Computed values

Task: estimate the HSE06 result for Y on Be's site in wurtzite BeO in P63mc (remark: this method missed its lab check).
Answer: lower limit of the stable charge states -3 e

Q: What does scalar-relativistic r2SCAN give for the Y–In pair (neutral atoms, isolated) (lowest electronic state found, spin-unrestricted) (remark: spin-contaminated, so the true ground state's may differ)?
A: The Nα − Nβ at R = 2.4 Å is 2 and the Nα − Nβ at R = 2.6 Å is 2.